First-principles data

* trigonal SnCSi (space group P3̄m1): r²SCAN near-Fermi-level density of states (DOS, window half-width ≈ 0.2 eV) 0.071 states/eV per atom
* monoclinic Ge₄Si₃C (space group Pm), (100) plane strained biaxially by -2.4%: GGA-PBEsol near-Fermi-level density of states (DOS, window half-width ≈ 0.2 eV) 0.177 states/eV per atom, strain energy per atom 12.58 meV/atom, average of the two in-plane principal stresses (tension taken as positive) -4.513 GPa
* cubic NbTiMo₂ (space group F4̄3m): HSE near-Fermi-level density of states (DOS, window half-width ≈ 0.2 eV) 0.917 states/eV per atom, mean magnitude of the group velocity on the Fermi surface 6.201 10⁵ m/s, Hill shear modulus 50.80 GPa, E_Hill 141.2 GPa, elastic stiffness c11 333.3 GPa, elastic stiffness c12 153.4 GPa
* cubic ScNi₄Sb (space group F4̄3m): AM05 (remark: doubtful: the average over energy may be far from the value at the Fermi level itself, and can even change the other way) near-Fermi-level density of states (DOS, window half-width ≈ 0.2 eV) 1.005 states/eV per atom
* monoclinic ordered CaHf₀.₅Zr₀.₅Sb₀.₅P₁.₅ (space group Pm), (001) plane strained biaxially by +0.5%: r²SCAN near-Fermi-level density of states (DOS, window half-width ≈ 0.2 eV) 0.136 states/eV per atom, strain energy per atom 0.505 meV/atom, average of the two in-plane principal stresses (tension taken as positive) 0.698 GPa
* hexagonal scandium monotelluride (ScTe) (space group P6₃/mmc): LDA near-Fermi-level density of states (DOS, window half-width ≈ 0.2 eV) 0.524 states/eV per atom
* hexagonal Ca₂AuCuP₂ (space group P6̄m2), (101̄0) plane strained biaxially by -1%: GGA-PBEsol near-Fermi-level density of states (DOS, window half-width ≈ 0.2 eV) 0.219 states/eV per atom, strain energy per atom 1.691 meV/atom, average of the two in-plane principal stresses (tension taken as positive) -1.458 GPa
* orthorhombic Ga₂NSb (space group Pmc2₁): LDA+SOC near-Fermi-level density of states (DOS, window half-width ≈ 0.2 eV) 0.186 states/eV per atom
* GaAlNSb (space group Pmn21): GGA-PBEsol near-Fermi-level density of states (DOS, window half-width ≈ 0.2 eV) 0.291 states/eV per atom
* orthorhombic RuAl₃ (space group Pmmn): HSE near-Fermi-level density of states (DOS, window half-width ≈ 0.2 eV) 0.488 states/eV per atom
* tetragonal In₃BN₂P₂ (space group P4̄m2), (001) plane strained biaxially by +1.5%, remaining dimensions unchanged: GGA-PBEsol near-Fermi-level density of states (DOS, window half-width ≈ 0.2 eV) 0.118 states/eV per atom, strain energy per atom 5.469 meV/atom, average of the two in-plane principal stresses (tension taken as positive) 3.429 GPa
* tetragonal YAl₂Ga₂ (space group I4/mmm): r²SCAN (remark: doubtful: it relaxed to a cell whose proportions differ from the given one's by over 8%) near-Fermi-level density of states (DOS, window half-width ≈ 0.2 eV) 0.333 states/eV per atom